Relaxed structures from a DFT study of interstitial O near the interface of amorphous HfO2 on amorphous In2O3

They can include metastable forms and reference structures, such as a clean host or a free molecule. Learned potentials proposed many of the starting structures, and made any amorphous part.

A periodic cell (Hf40In52O159), relaxed in r2SCAN:
251
Lattice="11 0 0 0 11 0 0 0 26.2338" pbc="T T T"
O 7.725 3.735 0.111
Hf 7.717 8.109 0.228
O 9.546 7.185 0.287
O 5.791 9.408 0.299
O 10.928 4.585 0.437
Hf 5.735 5.386 0.36
In 1.837 5.637 0.524
O 3.994 6.34 0.489
O 1.027 0.841 0.561
In 9.782 0.224 0.663
O 7.685 0.939 0.78
O 2.694 3.646 0.976
O 2.739 9.708 1.076
In 4.136 8.214 1.329
In 5.701 0.308 1.419
In 0.724 2.901 1.395
O 3.76 1.262 1.604
O 6.665 7.028 1.626
O 8.647 9.397 1.642
O 9.873 1.98 1.924
In 10.779 8.295 1.856
O 1.636 7.249 2.016
In 7.888 2.856 2.138
O 5.583 4.551 2.161
In 2.098 0.156 2.447
O 6.07 1.971 2.697
In 4.169 3.041 2.721
O 1.007 4.769 2.895
O 0.214 10.14 3.04
O 8.21 4.665 3.205
O 1.351 1.96 3.283
O 4.309 7.47 3.34
In 7.514 9.195 3.332
O 5.634 10.162 3.274
In 6.431 5.956 3.486
In 10.142 5.335 3.618
O 10.062 7.455 3.709
In 2.376 6.408 3.766
In 10.283 1.442 3.945
O 8.24 1.952 4.141
O 3.491 4.507 4.18
O 7.173 7.59 4.492
O 2.679 10.542 4.491
In 6.319 0.922 4.61
O 4.307 1.995 4.675
In 1.565 3.603 4.664
O 10.423 3.429 4.782
In 4.256 9.033 4.811
In 0.794 9.552 5.01
O 7.896 10.403 4.967
O 2.263 8.018 5.232
O 6.372 5.032 5.442
In 8.249 3.622 5.466
O 1.263 5.584 5.562
In 8.951 7.527 5.645
O 10.729 0.44 5.687
O 9.226 5.505 5.684
In 4.777 3.703 5.838
In 3.183 0.847 6.141
O 6.661 2.408 6.229
O 5.094 10.688 6.175
O 1.819 2.54 6.437
O 10.379 8.872 6.461
O 4.617 7.91 6.615
In 9.001 10.536 6.674
In 10.745 4.918 7.006
In 2.609 6.716 6.97
O 4.153 5.188 7.25
In 5.997 6.333 7.172
O 7.577 7.887 7.193
O 9.628 3.085 7.427
In 0.316 1.578 7.532
O 4.19 2.314 7.487
O 1.877 10.874 7.615
In 5.993 1.357 7.884
In 5.722 9.318 7.87
O 1.55 4.999 8.127
O 7.4 10.758 8.082
O 10.076 6.446 8.301
O 10.121 0.087 8.4
In 2.95 3.596 8.551
O 7.274 5.132 8.591
O 1.695 7.682 8.558
In 0.382 9.265 8.573
O 4.7 10.929 9.02
In 8.267 7.147 9.079
O 5.922 7.626 9.108
In 8.693 3.474 9.328
O 1.493 2.142 9.363
In 2.657 0.327 9.605
O 6.619 2.359 9.616
In 0.692 6.052 9.695
O 9.561 8.848 9.686
O 10.438 4.348 9.99
In 8.607 10.784 9.998
O 4.038 4.178 10.18
In 6.029 4.46 10.172
O 1.342 9.962 10.442
O 9.32 1.776 10.626
O 6.668 9.98 10.849
In 5.567 0.789 10.875
In 0.342 2.854 11.081
O 7.917 7.281 11.176
In 5.678 7.984 11.17
O 3.588 1.115 11.345
O 7.831 4.242 11.281
O 3.568 7.421 11.264
O 0.462 7.13 11.434
O 1.671 4.696 11.524
O 5.731 5.875 11.733
In 9.688 8.251 11.788
In 3.647 5.404 11.947
In 1.989 8.587 11.869
O 9.013 10.262 12.077
In 8.272 2.567 12.413
O 6.717 1.179 12.51
O 0.947 1.574 12.737
In 7.674 5.827 12.73
O 10.214 3.656 12.859
In 0.221 5.474 12.915
In 3.02 2.231 13.039
O 4.432 3.695 13.109
O 5.817 8.668 13.199
In 7.181 10.246 13.236
O 0.192 9.034 13.266
In 10.49 10.99 13.309
O 9.506 6.777 13.39
O 3.094 9.073 13.569
O 9.25 1.556 14.015
O 7.194 3.527 14.13
O 1.576 3.916 14.229
O 3.983 6.082 14.164
O 3.639 1.007 14.598
Hf 0.098 2.644 14.617
O 6.735 6.049 14.565
O 0.799 6.441 14.68
Hf 4.507 8.096 14.721
O 8.744 9.265 14.74
Hf 5.383 4.347 14.78
In 2.22 10.438 14.844
O 6.888 0.356 15.143
O 0.474 0.538 15.134
Hf 10.438 7.992 15.074
Hf 2.419 5.505 15.51
Hf 7.909 2.242 15.587
O 9.665 3.673 15.62
O 1.147 8.827 15.721
O 3.57 3.863 15.917
O 6.134 8.436 15.871
O 3.839 9.76 16.09
Hf 4.914 0.632 16.187
O 5.875 2.622 16.209
O 9.271 6.574 16.255
O 3.312 7.19 16.326
Hf 7.165 6.872 16.414
Hf 8.09 10.117 16.509
O 9.09 0.905 16.616
O 0.833 2.43 16.618
O 5.683 5.409 16.67
O 10.09 9.588 17.016
Hf 9.393 4.761 17.272
Hf 0.023 0.723 17.434
O 8.009 3.28 17.432
O 1.698 5.066 17.351
Hf 2.254 8.538 17.372
O 6.253 10.739 17.48
O 3.631 1.195 17.598
Hf 2.529 3.106 17.623
O 7.876 8.409 17.754
O 1.564 10.44 17.834
Hf 6.207 4.031 17.959
O 0.649 7.498 18.135
O 7.66 5.66 18.192
O 4.36 3.46 18.504
O 10.573 4.458 18.802
Hf 9.913 8.636 18.821
O 8.444 10.399 18.924
O 1.445 1.651 18.963
O 10.033 1.557 19.103
O 3.141 9.002 19.212
Hf 6.545 9.725 19.155
Hf 2.885 0.162 19.344
Hf 1.182 5.811 19.347
O 5.842 7.879 19.398
O 2.06 3.881 19.609
O 3.182 6.143 19.619
O 4.919 10.795 19.815
O 6.055 4.6 19.947
O 9.092 7.148 19.902
Hf 0.207 2.915 20.157
Hf 7.146 6.394 20.172
O 10.558 9.867 20.244
Hf 4.054 3.868 20.45
Hf 8.848 0.663 20.496
O 7.193 1.92 20.539
Hf 4.018 7.63 20.5
O 3.627 1.797 20.74
O 0.553 7.363 20.66
O 7.101 10.349 21.141
O 0.242 4.87 21.206
O 1.988 10.73 21.228
O 8.379 5.096 21.294
Hf 5.492 0.989 21.369
O 9.543 2.497 21.46
O 5.473 6.607 21.484
Hf 0.877 9.066 21.706
Hf 9.913 6.484 21.823
O 1.089 2.429 21.989
O 5.327 3.067 21.993
Hf 7.501 3.481 22.002
O 3.148 4.777 21.999
O 7.793 7.563 21.97
O 2.811 8.068 22.039
O 9.322 0.107 22.409
O 10.032 8.475 22.605
O 4.397 0.03 22.745
Hf 2.501 1.058 22.806
Hf 8.112 9.466 22.835
Hf 1.345 4.428 23.018
O 6.663 1.343 23.231
O 0.692 6.44 23.195
O 6.472 4.787 23.282
Hf 10.273 1.772 23.361
Hf 6.433 6.825 23.359
Hf 4.44 4.405 23.602
O 6.142 8.846 23.599
O 0.84 0.567 23.846
O 3.039 2.807 23.783
O 8.429 3.127 23.767
O 1.147 9.013 23.808
O 7.05 0.107 23.934
O 9.281 6.222 23.887
O 4.52 6.454 23.892
Hf 2.606 7.285 23.992
O 10.95 3.556 24.119
O 2.509 5.204 24.538
Hf 4.994 10.254 24.586
Hf 10.476 7.822 24.684
O 3.145 0.413 24.84
O 8.581 8.939 24.754
O 3.503 8.891 24.932
O 9.355 1.237 25.103
Hf 7.414 1.933 25.217
In 9.406 4.619 25.247
O 6.876 6.585 25.371
O 5.024 3.843 25.482
Hf 1.729 10.124 25.52
O 5.467 1.105 25.626
O 1.275 7.338 25.612
In 3.568 2.229 25.868
O 10.854 9.503 26.22

A periodic cell (Hf40In52O159), relaxed in r2SCAN:
251
Lattice="11 0 0 0 11 0 0 0 26.2338" pbc="T T T"
O 10.917 9.485 0.021
Hf 7.73 8.144 0.245
Hf 5.546 5.496 0.325
O 9.54 7.17 0.307
O 5.842 9.469 0.271
O 10.947 4.578 0.436
O 1.082 0.846 0.555
In 1.787 5.689 0.623
O 3.871 6.476 0.557
In 9.842 0.2 0.668
O 7.735 0.847 0.759
O 2.699 3.682 1.004
O 2.807 9.705 1.107
In 5.721 0.349 1.399
In 0.749 2.902 1.402
In 4.311 8.307 1.449
O 3.782 1.29 1.594
O 6.504 7.244 1.702
O 8.679 9.356 1.696
O 9.903 1.969 1.896
In 10.729 8.325 1.91
In 7.929 2.857 2.052
O 5.568 4.625 2.106
O 1.524 7.271 2.104
In 2.127 0.157 2.451
O 6.097 2.023 2.65
In 4.185 3.079 2.699
O 1.014 4.772 2.897
O 8.239 4.706 3.066
O 0.198 10.196 3.065
O 5.606 10.162 3.228
O 1.366 1.956 3.286
In 7.458 9.15 3.335
O 4.249 7.497 3.424
In 6.483 5.938 3.464
In 10.145 5.337 3.612
In 2.356 6.44 3.809
O 10.03 7.457 3.757
In 10.289 1.419 3.919
O 8.248 1.973 4.095
O 3.496 4.506 4.183
O 7.151 7.561 4.533
O 2.667 10.551 4.502
In 6.33 0.934 4.57
O 4.334 1.985 4.65
In 1.569 3.602 4.659
O 10.425 3.417 4.758
In 4.22 9.04 4.874
O 7.873 10.408 4.944
In 0.778 9.576 5.034
O 2.227 8.043 5.304
O 6.401 4.991 5.419
In 8.28 3.576 5.49
O 1.268 5.579 5.572
O 10.702 0.453 5.695
O 9.22 5.479 5.675
In 8.951 7.508 5.666
In 4.787 3.694 5.822
In 3.186 0.857 6.134
O 6.681 2.368 6.223
O 5.082 10.67 6.176
O 1.818 2.543 6.44
O 10.357 8.883 6.478
O 4.605 7.893 6.657
In 8.974 10.538 6.663
In 10.747 4.917 7.009
In 2.612 6.714 7.005
In 6.01 6.315 7.147
O 4.165 5.174 7.24
O 7.57 7.873 7.203
O 9.623 3.08 7.417
In 0.312 1.567 7.53
O 4.198 2.311 7.471
O 1.868 10.873 7.607
In 5.988 1.336 7.875
In 5.715 9.299 7.896
O 1.553 5.002 8.135
O 7.39 10.737 8.085
O 10.07 6.448 8.293
O 10.105 0.083 8.398
In 2.949 3.586 8.536
O 7.272 5.117 8.583
O 1.685 7.681 8.587
In 0.361 9.257 8.573
O 4.691 10.919 9.018
In 8.258 7.136 9.09
O 5.931 7.605 9.126
In 8.682 3.457 9.322
O 1.49 2.138 9.36
In 2.645 0.317 9.6
O 6.612 2.346 9.606
In 0.68 6.048 9.704
O 9.553 8.835 9.698
O 10.431 4.338 9.967
In 8.604 10.771 9.998
O 4.03 4.165 10.174
In 6.021 4.455 10.164
O 1.327 9.961 10.446
O 9.316 1.768 10.626
O 6.666 9.97 10.848
In 5.564 0.778 10.868
In 0.336 2.859 11.077
O 7.916 7.267 11.188
In 5.678 7.968 11.182
O 3.584 1.094 11.34
O 7.825 4.229 11.271
O 3.565 7.409 11.263
O 0.455 7.125 11.446
O 1.658 4.693 11.525
O 5.727 5.856 11.739
In 9.682 8.243 11.806
In 3.639 5.392 11.942
In 1.986 8.579 11.861
O 9.012 10.256 12.08
In 8.265 2.557 12.409
O 6.707 1.17 12.508
O 0.944 1.581 12.735
In 7.681 5.806 12.732
O 10.203 3.657 12.856
In 0.22 5.473 12.936
In 3.019 2.209 13.029
O 4.417 3.683 13.104
O 5.815 8.662 13.205
In 7.179 10.24 13.235
O 0.196 9.035 13.283
In 10.494 10.991 13.301
O 9.505 6.77 13.404
O 3.094 9.056 13.563
O 9.249 1.553 14.009
O 7.191 3.519 14.124
O 1.549 3.934 14.239
O 3.98 6.073 14.165
O 3.628 0.995 14.596
Hf 0.087 2.643 14.614
O 6.736 6.038 14.56
O 0.802 6.456 14.693
Hf 4.504 8.084 14.724
O 8.738 9.257 14.738
Hf 5.375 4.34 14.77
In 2.218 10.416 14.834
O 6.892 0.356 15.142
O 0.48 0.531 15.13
Hf 10.444 8.003 15.098
Hf 2.414 5.51 15.519
Hf 7.907 2.24 15.588
O 9.652 3.664 15.629
O 1.162 8.824 15.749
O 3.559 3.851 15.901
O 6.127 8.422 15.875
O 3.835 9.752 16.092
Hf 4.909 0.629 16.183
O 5.869 2.621 16.199
O 9.275 6.567 16.266
O 3.318 7.183 16.337
Hf 7.165 6.86 16.408
Hf 8.093 10.121 16.501
O 9.106 0.896 16.598
O 0.828 2.418 16.616
O 5.671 5.408 16.658
O 10.091 9.555 16.998
Hf 9.381 4.755 17.283
Hf 0.043 0.703 17.421
O 7.995 3.265 17.447
O 1.703 5.062 17.359
Hf 2.28 8.538 17.398
O 6.237 10.723 17.465
O 3.648 1.177 17.611
Hf 2.521 3.099 17.598
O 7.865 8.398 17.748
O 1.57 10.423 17.887
Hf 6.191 4.038 17.951
O 7.653 5.654 18.191
O 0.658 7.504 18.163
O 4.342 3.456 18.483
O 10.572 4.46 18.803
Hf 9.914 8.63 18.825
O 8.434 10.408 18.863
O 1.489 1.652 18.974
O 10.063 1.535 19.072
Hf 6.55 9.667 19.105
O 3.175 8.988 19.242
Hf 2.924 0.16 19.386
Hf 1.165 5.826 19.375
O 5.835 7.828 19.411
O 2.049 3.881 19.597
O 3.169 6.138 19.652
O 6.024 4.615 19.928
O 9.088 7.151 19.896
O 4.96 10.741 19.873
Hf 0.217 2.91 20.149
Hf 7.146 6.388 20.198
O 10.502 9.882 20.262
Hf 3.966 3.847 20.41
Hf 8.921 0.594 20.469
Hf 4.032 7.603 20.552
O 7.19 1.804 20.741
O 0.542 7.398 20.692
O 3.728 1.792 20.877
O 7.162 10.189 21.079
O 0.264 4.891 21.201
O 1.959 10.741 21.207
O 8.408 5.104 21.305
O 9.58 2.475 21.39
Hf 5.662 0.636 21.564
O 5.505 6.598 21.565
Hf 0.877 9.086 21.755
O 5.404 3.371 21.88
Hf 9.907 6.519 21.854
O 1.092 2.434 21.988
Hf 7.555 3.465 21.979
O 3.133 4.769 22.015
O 7.831 7.564 21.996
O 2.804 8.029 22.077
O 9.342 0.089 22.389
O 10.039 8.498 22.658
O 4.273 10.791 22.716
Hf 2.556 1.074 22.8
O 5.52 2.347 22.921
Hf 8.075 9.508 22.921
Hf 1.327 4.428 23.051
Hf 10.297 1.724 23.321
O 0.621 6.42 23.258
O 6.57 4.737 23.401
Hf 6.572 6.744 23.42
O 6.85 0.213 23.578
O 8.359 2.775 23.623
Hf 4.439 4.42 23.634
O 6.198 8.768 23.682
O 0.891 0.54 23.809
O 2.95 2.853 23.819
O 1.175 8.992 23.841
O 9.175 6.241 23.911
O 4.616 6.416 24.033
O 10.819 3.578 24.07
Hf 2.648 7.289 24.053
O 2.518 5.229 24.535
Hf 5.064 10.257 24.564
Hf 10.495 7.827 24.718
O 3.195 0.439 24.842
O 8.618 8.981 24.821
O 3.535 8.902 24.94
O 9.4 1.032 25.038
Hf 7.463 1.707 25.124
In 9.388 4.657 25.3
O 6.912 6.56 25.487
Hf 1.8 10.117 25.535
O 5.508 1.112 25.591
O 4.928 3.9 25.55
O 1.287 7.332 25.634
In 3.549 2.246 25.875
O 7.839 3.54 26.21

A periodic cell (Hf40In52O159, charge -2), relaxed in r2SCAN:
251
Lattice="11 0 0 0 11 0 0 0 26.2338" pbc="T T T"
O 10.904 9.456 0.04
O 7.727 3.666 0.079
Hf 7.669 8.044 0.2
O 9.55 7.024 0.255
Hf 5.748 5.297 0.386
O 5.855 9.277 0.394
O 10.986 4.535 0.475
In 1.876 5.596 0.543
O 1.105 0.834 0.561
O 4.017 6.278 0.554
In 9.815 0.143 0.694
O 7.731 0.809 0.829
O 2.718 3.598 1.09
O 2.736 9.691 1.074
In 4.115 8.191 1.263
In 5.712 0.21 1.437
In 0.753 2.851 1.415
O 6.759 6.893 1.644
O 8.697 9.248 1.646
O 3.784 1.19 1.663
In 10.786 8.225 1.84
O 9.911 1.921 1.926
O 1.638 7.213 2.046
In 7.908 2.772 2.084
O 5.621 4.478 2.207
In 2.107 0.108 2.454
O 6.098 1.901 2.694
In 4.193 2.994 2.732
O 1.038 4.745 2.944
O 0.214 10.116 3.065
O 8.257 4.568 3.227
O 1.372 1.911 3.32
O 4.316 7.458 3.311
In 7.543 9.113 3.317
O 5.678 10.112 3.323
In 6.493 5.884 3.49
In 10.172 5.294 3.636
O 10.075 7.412 3.722
In 2.421 6.373 3.769
In 10.315 1.379 3.943
O 8.277 1.875 4.129
O 3.519 4.476 4.216
O 7.181 7.534 4.515
O 2.713 10.498 4.503
In 6.37 0.869 4.595
O 4.342 1.962 4.684
In 1.586 3.571 4.682
O 10.445 3.375 4.792
In 4.294 8.991 4.789
In 0.83 9.512 5.016
O 7.953 10.317 4.965
O 2.294 7.978 5.245
In 8.297 3.572 5.43
O 6.411 4.991 5.455
O 1.28 5.551 5.595
In 8.979 7.5 5.642
O 10.768 0.409 5.706
O 9.253 5.473 5.704
In 4.81 3.675 5.839
In 3.219 0.819 6.131
O 6.704 2.376 6.204
O 5.149 10.675 6.18
O 1.859 2.521 6.46
O 10.42 8.833 6.474
O 4.661 7.886 6.603
In 9.045 10.502 6.672
In 10.77 4.904 7.041
In 2.637 6.678 6.976
In 6.04 6.312 7.152
O 7.617 7.874 7.2
O 4.195 5.164 7.263
O 9.661 3.059 7.428
In 0.347 1.56 7.536
O 4.228 2.291 7.489
O 1.916 10.847 7.594
In 6.032 1.319 7.841
In 5.773 9.29 7.85
O 7.452 10.739 8.082
O 1.586 4.982 8.153
O 10.116 6.442 8.332
O 10.168 0.061 8.402
In 2.977 3.564 8.548
O 7.301 5.128 8.587
O 1.736 7.653 8.565
In 0.409 9.221 8.574
O 4.742 10.893 8.983
In 8.298 7.14 9.092
O 5.95 7.609 9.105
In 8.712 3.466 9.312
O 1.526 2.116 9.371
In 2.694 0.292 9.565
O 6.637 2.36 9.568
In 0.739 6.033 9.735
O 9.589 8.838 9.693
O 10.477 4.32 9.954
In 8.669 10.787 9.998
O 4.047 4.15 10.195
In 6.036 4.46 10.153
O 1.388 9.938 10.408
O 9.333 1.793 10.607
In 5.623 0.78 10.803
O 6.703 9.97 10.837
In 0.364 2.858 11.098
O 7.939 7.29 11.181
O 3.575 7.438 11.25
In 5.692 7.979 11.161
O 3.648 1.052 11.29
O 7.844 4.248 11.252
O 0.477 7.159 11.449
O 1.675 4.753 11.52
O 5.744 5.87 11.72
In 9.708 8.28 11.812
In 3.653 5.433 11.945
In 2.001 8.611 11.884
O 9.037 10.294 12.061
In 8.292 2.582 12.395
O 6.717 1.212 12.465
In 7.715 5.825 12.714
O 1.042 1.694 12.774
O 10.218 3.709 12.843
In 3.097 2.182 12.945
In 0.257 5.525 12.975
O 4.399 3.725 13.095
O 5.807 8.686 13.171
In 7.149 10.272 13.188
O 0.231 9.057 13.297
O 9.521 6.803 13.4
O 3.127 9.085 13.571
In 10.26 10.854 13.643
O 9.262 1.621 14.004
O 7.202 3.533 14.108
O 4.006 6.141 14.178
O 1.511 4.098 14.287
O 6.756 6.074 14.522
O 3.678 1.021 14.55
Hf 0.141 2.7 14.575
O 8.794 9.418 14.621
Hf 5.392 4.38 14.74
O 0.841 6.556 14.728
Hf 4.541 8.153 14.752
In 2.244 10.481 14.802
O 6.902 0.38 15.107
Hf 10.469 8.032 15.141
O 0.522 0.612 15.163
Hf 7.92 2.249 15.591
O 9.643 3.653 15.61
Hf 2.447 5.584 15.557
O 6.268 8.515 15.795
O 1.187 8.933 15.757
O 3.585 3.925 15.931
O 3.874 9.811 16.082
Hf 4.897 0.694 16.202
O 5.861 2.667 16.15
O 9.275 6.558 16.21
Hf 7.215 6.874 16.391
O 3.344 7.281 16.367
Hf 8.032 10.106 16.504
O 9.146 0.853 16.554
O 0.859 2.549 16.611
O 5.693 5.456 16.585
O 9.956 9.276 16.85
Hf 9.4 4.744 17.271
O 1.743 5.162 17.392
Hf 2.259 8.634 17.422
Hf 0.071 0.892 17.454
O 7.989 3.258 17.451
O 6.275 10.854 17.459
O 3.564 1.216 17.557
Hf 2.558 3.187 17.675
O 7.747 8.385 17.844
Hf 6.165 4.089 17.888
O 1.424 10.482 17.951
O 7.736 5.661 18.104
O 0.673 7.577 18.182
O 4.384 3.412 18.569
O 10.583 4.498 18.805
Hf 9.862 8.672 18.8
O 8.523 10.453 18.762
O 1.482 1.778 18.962
O 10.072 1.603 19.106
O 3.171 9.115 19.237
Hf 6.559 9.882 19.205
Hf 1.115 5.889 19.403
Hf 2.879 0.256 19.464
O 5.749 5.255 19.454
O 2.082 4.019 19.626
O 5.805 8.107 19.575
O 3.127 6.305 19.742
O 4.959 10.978 19.831
O 9.143 7.16 19.872
Hf 7.137 6.578 20.104
Hf 0.23 2.969 20.22
Hf 4.067 4.399 20.347
O 10.482 9.875 20.278
Hf 8.996 0.533 20.532
Hf 4.015 7.804 20.616
O 0.547 7.392 20.747
O 7.271 1.642 20.795
O 3.46 1.77 20.871
O 7.396 10.095 21.046
O 5.596 3.342 21.143
O 8.269 5.1 21.15
O 0.2 4.89 21.236
O 1.896 10.753 21.249
O 9.587 2.46 21.43
Hf 5.331 1.233 21.459
O 5.377 6.55 21.485
Hf 0.821 9.111 21.784
Hf 7.533 3.432 21.898
Hf 9.846 6.486 21.854
O 7.755 7.479 21.976
O 1.046 2.454 22.06
O 3.092 4.602 22.115
O 2.764 8.096 22.121
O 9.395 0.051 22.478
O 9.978 8.444 22.639
O 4.384 10.746 22.575
Hf 2.623 1.19 22.849
Hf 8.035 9.461 22.923
O 4.745 2.174 23.212
Hf 1.245 4.392 23.16
O 6.369 4.583 23.256
O 0.608 6.417 23.289
Hf 6.407 6.633 23.344
Hf 10.277 1.705 23.386
O 8.164 2.649 23.596
Hf 4.325 4.177 23.717
O 6.164 8.679 23.654
O 6.978 0.069 23.862
O 0.894 0.549 23.867
O 9.165 6.171 23.863
O 4.509 6.339 23.934
O 1.105 8.983 23.855
O 2.537 2.875 24.118
O 10.631 3.627 24.075
Hf 2.631 7.262 24.051
Hf 5.058 10.273 24.41
O 2.457 5.228 24.624
Hf 10.477 7.771 24.696
O 3.221 0.378 24.781
O 8.643 8.893 24.835
O 3.531 8.862 24.962
O 9.409 1.131 25.148
Hf 7.406 1.623 25.148
In 9.354 4.749 25.432
O 6.884 6.47 25.377
Hf 1.755 10.13 25.474
O 4.912 3.776 25.631
O 5.472 0.985 25.704
O 1.291 7.325 25.661
In 3.523 2.125 25.944

A periodic cell (Hf40In52O159, charge -1, net moment 1 μB), relaxed in r2SCAN:
251
Lattice="11 0 0 0 11 0 0 0 26.2338" pbc="T T T"
O 7.668 3.761 0.12
Hf 5.784 5.326 0.349
O 9.563 7.165 0.313
Hf 7.725 8.092 0.252
O 5.803 9.384 0.328
O 10.918 4.588 0.478
In 1.862 5.619 0.509
O 4.024 6.305 0.499
O 1.036 0.827 0.57
In 9.775 0.207 0.67
O 7.684 0.936 0.783
O 2.684 3.625 0.987
O 2.733 9.684 1.091
In 4.148 8.193 1.284
In 5.707 0.298 1.413
In 0.722 2.882 1.39
O 3.758 1.245 1.616
O 6.709 6.993 1.649
O 8.658 9.394 1.657
In 10.792 8.277 1.847
O 9.878 1.969 1.93
O 1.634 7.218 2.019
In 7.875 2.826 2.094
O 5.576 4.53 2.17
In 2.102 0.141 2.449
O 6.066 1.953 2.711
In 4.169 3.022 2.72
O 1.008 4.745 2.916
O 0.222 10.117 3.045
O 8.199 4.62 3.227
O 1.346 1.939 3.294
O 4.321 7.45 3.327
In 7.51 9.17 3.33
O 5.637 10.152 3.291
In 6.403 5.947 3.486
In 10.134 5.316 3.593
O 10.057 7.436 3.705
In 2.389 6.385 3.755
In 10.283 1.428 3.948
O 8.242 1.917 4.13
O 3.494 4.489 4.186
O 7.16 7.574 4.503
O 2.686 10.521 4.5
In 6.325 0.901 4.607
O 4.303 1.976 4.683
In 1.567 3.582 4.665
O 10.421 3.414 4.805
In 4.267 9.012 4.795
In 0.8 9.527 5.005
O 7.9 10.37 4.976
O 2.271 7.996 5.223
In 8.227 3.619 5.408
O 6.358 5.02 5.442
O 1.272 5.567 5.565
In 8.95 7.512 5.635
O 10.736 0.42 5.69
O 9.215 5.491 5.674
In 4.773 3.682 5.84
In 3.188 0.826 6.142
O 6.665 2.398 6.222
O 5.105 10.679 6.188
O 1.826 2.52 6.441
O 10.387 8.849 6.462
O 4.621 7.897 6.611
In 9.009 10.516 6.673
In 10.742 4.882 6.971
In 2.608 6.692 6.958
In 5.997 6.318 7.165
O 7.581 7.871 7.193
O 4.152 5.171 7.252
O 9.651 3.057 7.449
In 0.319 1.559 7.531
O 4.195 2.295 7.495
O 1.883 10.853 7.62
In 6 1.336 7.876
In 5.728 9.3 7.869
O 1.538 4.963 8.12
O 7.409 10.74 8.083
O 10.065 6.398 8.29
O 10.128 0.063 8.403
O 1.691 7.654 8.545
In 2.949 3.576 8.55
O 7.274 5.112 8.584
In 0.396 9.253 8.564
O 4.705 10.909 9.024
In 8.267 7.121 9.071
O 5.924 7.608 9.11
In 8.708 3.46 9.325
O 1.495 2.119 9.364
In 2.666 0.31 9.608
O 6.622 2.334 9.613
In 0.682 6.027 9.671
O 9.57 8.823 9.677
O 10.436 4.337 10.039
In 8.608 10.758 10
O 4.045 4.169 10.169
In 6.034 4.436 10.162
O 1.357 9.934 10.434
O 9.324 1.747 10.624
O 6.674 9.961 10.841
In 5.569 0.77 10.875
In 0.345 2.811 11.083
O 7.926 7.252 11.17
In 5.696 7.966 11.177
O 3.591 1.109 11.347
O 7.835 4.213 11.266
O 3.583 7.406 11.274
O 0.48 7.098 11.416
O 1.698 4.645 11.52
O 5.743 5.852 11.73
In 9.702 8.225 11.764
In 3.658 5.386 11.941
In 1.997 8.566 11.871
O 9.006 10.227 12.092
In 8.278 2.541 12.406
O 6.718 1.159 12.511
O 0.942 1.539 12.74
In 7.689 5.786 12.723
O 10.214 3.625 12.858
In 0.24 5.426 12.877
In 3.009 2.224 13.049
O 4.432 3.683 13.106
O 5.817 8.666 13.204
O 0.2 9.005 13.236
In 7.183 10.237 13.263
In 10.478 10.955 13.339
O 9.527 6.745 13.362
O 3.082 9.057 13.583
O 9.244 1.536 14.015
O 7.202 3.537 14.1
O 1.582 3.882 14.227
O 4.005 6.073 14.17
O 3.637 0.987 14.593
Hf 0.095 2.62 14.628
O 6.772 6.052 14.555
O 0.845 6.425 14.609
Hf 4.503 8.09 14.736
Hf 5.39 4.354 14.765
O 8.795 9.254 14.801
In 2.209 10.423 14.862
Hf 10.454 7.92 15.013
O 0.47 0.524 15.14
O 6.903 0.343 15.152
Hf 2.428 5.496 15.513
Hf 7.903 2.248 15.577
O 9.659 3.669 15.607
O 1.095 8.814 15.744
O 3.573 3.865 15.915
O 6.122 8.427 15.881
O 3.831 9.753 16.096
Hf 4.908 0.633 16.192
O 5.866 2.623 16.17
O 9.312 6.562 16.226
O 3.288 7.198 16.32
Hf 7.197 6.887 16.402
O 9.086 0.952 16.63
O 0.825 2.428 16.619
O 5.683 5.434 16.641
Hf 8.118 10.145 16.56
O 10.122 9.734 17.152
Hf 9.391 4.756 17.266
O 1.68 5.078 17.341
O 7.987 3.294 17.413
Hf 2.252 8.556 17.392
Hf 0.015 0.72 17.485
O 6.251 10.743 17.485
O 3.623 1.204 17.584
Hf 2.511 3.105 17.628
O 7.931 8.414 17.738
O 1.602 10.458 17.845
Hf 6.182 4.053 17.931
O 7.681 5.679 18.157
O 0.65 7.521 18.164
O 4.343 3.446 18.494
O 10.555 4.47 18.808
Hf 9.922 8.66 18.866
O 1.44 1.662 18.979
O 8.404 10.417 18.982
O 10.022 1.563 19.136
O 3.183 9.005 19.217
Hf 6.506 9.791 19.213
Hf 2.898 0.188 19.378
Hf 1.147 5.826 19.364
O 5.858 7.933 19.453
O 2.023 3.904 19.598
O 3.178 6.136 19.638
O 5.976 4.731 19.828
O 4.92 10.889 19.835
O 9.107 7.135 19.909
Hf 0.188 2.927 20.18
Hf 7.155 6.41 20.167
O 10.562 9.885 20.28
Hf 4.017 4.009 20.409
Hf 8.803 0.706 20.541
O 7.183 1.994 20.515
Hf 4.026 7.629 20.529
O 0.551 7.376 20.684
O 3.589 1.849 20.785
O 0.209 4.885 21.215
O 7.077 10.424 21.191
O 1.999 10.725 21.232
O 8.317 5.115 21.33
Hf 5.479 1.128 21.41
O 9.532 2.518 21.492
O 5.473 6.571 21.494
Hf 0.869 9.075 21.735
Hf 9.876 6.504 21.848
O 5.283 3.261 21.876
O 1.071 2.442 22
O 3.094 4.828 22.012
O 7.793 7.591 21.975
O 2.817 8.079 22.049
Hf 7.487 3.459 22.108
O 9.3 0.137 22.44
O 10.026 8.492 22.631
O 4.415 0.069 22.746
Hf 2.514 1.075 22.799
Hf 8.073 9.517 22.895
Hf 1.326 4.454 23.034
O 6.567 1.705 23.169
O 0.672 6.454 23.218
Hf 10.303 1.784 23.382
O 6.483 4.769 23.383
Hf 6.456 6.819 23.362
O 6.084 8.821 23.537
Hf 4.431 4.421 23.589
O 0.855 0.553 23.832
O 3.05 2.814 23.772
O 8.513 3.146 23.83
O 1.162 9.006 23.825
O 9.27 6.202 23.902
O 4.523 6.458 23.881
Hf 2.625 7.298 24.009
O 0.002 3.543 24.182
O 7.145 10.924 24.212
O 2.501 5.216 24.551
Hf 5.042 10.282 24.56
Hf 10.485 7.802 24.694
O 3.151 0.41 24.834
O 8.583 8.847 24.764
O 3.53 8.891 24.954
O 9.403 1.226 25.121
Hf 7.419 1.831 25.118
In 9.397 4.599 25.282
O 6.853 6.609 25.385
O 4.962 3.858 25.486
Hf 1.746 10.119 25.525
O 5.447 1.117 25.648
O 1.294 7.34 25.629
In 3.568 2.224 25.864
O 10.858 9.495 26.22
